{"formula": "zinc-blende GaAs", "sg": "F-43m", "case": "Rh on Ga's site, net spin 2 μB at charge 0 and 3 μB at charge -1", "xc": "HISS", "remark": "the spin is unsure; the carrier changes its orbital on the way; from an extrapolated curve; such barriers missed their lab check, and real ones can be far lower", "classical activation energy for hole capture at charge -1, from the CC diagram [eV]": 0.33}
{"formula": "α-quartz SiO2(0001) surface bearing 9.7 F/nm², after uptake of 1.4 HF/nm²", "case": "removal of one surface atom as SiF4(g), 1.44 nm² cell", "xc": "HSE06//r2SCAN+rVV10", "remark": "not checked against measurements; a rebuilt layer, which a real surface needn't reach; an upper bound", "energy of removal at the most favourable site found, using surface ligands where any are needed [eV]": 1.56}
{"formula": "HfZrO4", "sg": "Pc", "case": "interstitial N, net spin 1 μB at charge -2 and 0 μB at charge -3", "xc": "DFT-HSE06", "remark": "one charge is never the lowest (negative U); the same atoms are lower as another defect; the host also self-traps holes; such values missed their lab check", "emission linewidth at 0 K for hole capture by the -3 charge state [eV]": 0.54}
{"formula": "beta-Si3N4 (0001) (clean surface)", "case": "surface Si atom (bonded to 3 N and H; 0.3 Å below the adsorbate-free surface's top heavy atom) beside intact adsorbed GeH4, coverage 0.67 per nm²", "xc": "PBEsol ΔSCF on r2SCAN+rVV10 geometries", "remark": "its lab check passed, but had no case like this; the surface is metastable, as it has a lower form; at best metastable, as a reacted form is lower", "EB(Si 2p3/2) (adsorbate-free surface E_vac = 0, calibrated to one experimental line) [eV]": 106.79, "binding energy offset of the silicon 2p3/2 photoemission peak from the substrate's own peak [eV]": 0.06}
{"formula": "Rh(CH2CHCH2)(CO)2* → Rh(CH2CHCH2)(CO)* + CO* on Rh(111) precovered with 7.9 O atoms/nm²", "case": "1.01 nm² cell", "xc": "RPBE//rev-vdW-DF2", "remark": "the saddle has no imaginary mode on a rigid slab; the layer rearranges into a higher form than its reference, and a lower one may exist; the search may have missed a lower arrangement of the layer", "ETS − E(gas-phase reactant) [eV]": 0.39, "coverage-induced shift of the transition-state energy from its clean-surface value, both relative to the gas phase [eV]": 1.80}
{"formula": "non-crystalline GeSe2", "case": "one Xe atom, at one cell's bottleneck, centred 2.23 Å from the nearest atom of the undisturbed glass, closest contact Xe to Se 3.33 Å, at the transition state", "xc": "r2SCAN+rVV10", "remark": "a learned potential made the glass; what the saddle joins is unconfirmed; counted from a lower form of the glass; the top is approximate, as no saddle converged", "Xe Bader charge [e]": 0.00, "Δr_max of the host atoms [Å]": 1.59, "host strain energy [eV]": 1.42}
{"formula": "surface reaction CH3CH2I_ads → CH2CH2I_ads + H_ads on Ir(111) with 11.6 × 10¹⁴ cm⁻² of preadsorbed F", "case": "1.03 nm² cell", "xc": "RPBE//rev-vdW-DF2", "activation barrier relative to the adsorbed reactant [eV]": 1.55, "activation barrier for the back reaction starting from separately adsorbed products [eV]": 0.87, "coverage-induced shift of the transition-state energy from its clean-surface value, both relative to the gas phase [eV]": 0.28}
{"formula": "non-crystalline ZnSnO3", "case": "reaction Zn-O + H2O → Zn-OH + H-O of one molecule with one Zn-O bond, at one 1.99 Å bond picked as typical, with the attacked Zn bonded to 4 O, and the leaving O to 4 Zn at angles of 90°, 109° and 113° to the bond", "xc": "r2SCAN+rVV10", "remark": "a learned potential made the glass; other bonds change too; rough, as the saddle's unstable mode wasn't resolved; the energy may include a settling of the glass", "ZPE correction to the barrier measured from the separated reactants (free gas and empty glass) [eV]": 0.04}